Q: What does r2SCAN meta-GGA give for LaMg3Ga2 (C2/m)?
A: The spectral width of the hyperbolic regime is 0.00 eV and the average interband ε₂ between 800 and 2500 nm is 38.